compound & symmetry & case & functional & remark & result \\
\hline
CsYbBr$_3$ & #221 & conduction-band electrons & HSE06+SOC & - & Seebeck coefficient at 300 K (doping 1e+18 per cm³) -352 μV/K; Seebeck coefficient at 300 K (doping 1e+19 per cm³) -165 μV/K; Seebeck coefficient at 300 K (doping 1e+20 per cm³) -46 μV/K \\
Sr$_2$MoO$_5$ & #1 & valence-band holes & HSE06+SOC & The holes are so heavy that they may hop rather than move in bands, which the calculation assumes & highest power factor over relaxation time (300 K) 7.7 ×10¹⁰ W/(m K² s); highest power factor over relaxation time (600 K) 7.2 ×10¹⁰ W/(m K² s); highest power factor over relaxation time (900 K) 6.6 ×10¹⁰ W/(m K² s) \\
BaSrSiO$_4$ & #19 & - & r²SCAN & - & largest shear thickness coupling k2 0.1 %; largest clamped film e31f 0.13 C/m²; largest harvesting figure 0.14 GPa \\
ordered CuGa$_{0.5}$Al$_{0.5}$Te$_2$ & #82 & valence-band holes & r2SCAN+SOC & The undoped crystal's own electrons and holes change the coefficient by 10 μV/K or more up to 10¹⁸ per cm³ at 900 K, and the second set's often at heavier doping and lower temperature too. Those values hang on the gap, and on giving electrons and holes the same relaxation time. r2SCAN usually makes a gap too narrow. HSE06 gives these bands a gap of 1.39 eV & Seebeck coefficient at 300 K (doping 1e+18 per cm³) 441 μV/K; Seebeck coefficient at 300 K (doping 1e+19 per cm³) 253 μV/K; Seebeck coefficient at 300 K (doping 1e+20 per cm³) 100 μV/K; Seebeck coefficient at 300 K (doping 1e+21 per cm³) 36 μV/K \\
CaGa$_2$O$_4$ & #40 & conduction-band electrons & r2SCAN+SOC & - & Seebeck coefficient at 300 K (doping 1e+18 per cm³) -369 μV/K; Seebeck coefficient at 300 K (doping 1e+19 per cm³) -182 μV/K; Seebeck coefficient at 300 K (doping 1e+20 per cm³) -54 μV/K \\
ZnSc$_2$VO$_6$ & #1 & - & r2SCAN+U and HSE06 & signs depend on the cell's orientation & piezoelectric stress coefficient (e21) -0.24 C/m²; piezoelectric stress coefficient (e22) 0.71 C/m²; piezoelectric stress coefficient (e23) 0.26 C/m²; piezoelectric stress coefficient (e24) -0.54 C/m²; piezoelectric stress coefficient (e25) -0.01 C/m²; piezoelectric stress coefficient (e26) -0.15 C/m² \\
BaGa$_2$GeS$_6$ & #1 & at 300 K & r²SCAN & - & frequency below which heat is carried in 100 nm grains (50%) 39 cm-1; frequency below which heat is carried in 100 nm grains (90%) 167 cm-1 \\
avogadrite (KBF$_4$) & - & - & r²SCAN & - & rms displacement at 298 K (K, a) 0.139 Å; rms displacement at 298 K (K, b) 0.184 Å; rms displacement at 298 K (K, c) 0.150 Å; rms displacement at 298 K (B, a) 0.142 Å; rms displacement at 298 K (B, b) 0.153 Å; rms displacement at 298 K (B, c) 0.135 Å \\
BaGd$_2$Sc$_2$O$_7$ & #136 & at 600 K & r²SCAN & - & frequency below which heat is carried (50%) 50 cm-1; frequency below which heat is carried (90%) 256 cm-1 \\
Sr$_2$VO$_4$Cl & #57 & - & r²SCAN & - & isochoric specific heat at 298 K 0.491 J/(g K) \\
ordered CdTe$_{0.75}$Se$_{0.25}$ & #215 & - & r²SCAN & - & Frohlich coupling (hole) 0.78; Frohlich coupling (electron) 0.31 \\
ZnIr$_2$S$_4$ & #227 & at 600 K & r²SCAN & - & cubic forces at classical thermal displacements percent of harmonic 19; four phonon percent of heat carrying phonons scattering 11; tunnelling percent of conductivity 3 \\
K2ThSeS2 & C2/m & - & r2SCAN+rVV10 & - & highest phonon frequency 304 cm-1; highest longitudinal phonon frequency at gamma 304 cm-1; mean phonon frequency 146 cm-1; Debye temperature of the mean phonon frequency 281 K; widest phonon gap 0 cm-1; zero point energy 27.2 meV/atom \\
SrAl$_2$Se$_4$ & #66 & - & r²SCAN & - & Frohlich binding (hole) 51 meV; Frohlich binding (electron) 41 meV \\
MgTiF$_6$ & #148 & conduction-band electrons & HSE06+SOC & The electrons are so heavy that they may hop rather than move in bands, which the calculation assumes & Seebeck coefficient at 600 K (doping 1e+18 per cm³) -931 μV/K; Seebeck coefficient at 600 K (doping 1e+19 per cm³) -733 μV/K; Seebeck coefficient at 600 K (doping 1e+20 per cm³) -534 μV/K; Seebeck coefficient at 600 K (doping 1e+21 per cm³) -335 μV/K \\
AlS₅ScSr₂ & Cmc2₁, no. 36 & at 300 kelvin & r²SCAN & - & lattice thermal conductivity 2.5 W/(m K); isotopically pure lattice thermal conductivity 2.5 W/(m K); lattice thermal conductivity in 100 nm grains 1.9 W/(m K); lattice thermal diffusivity 1.5 mm²/s; isochoric heat capacity 1.63 MJ/(m³ K); heat capacity weighted anharmonic linewidth percent of frequency 1.7 \\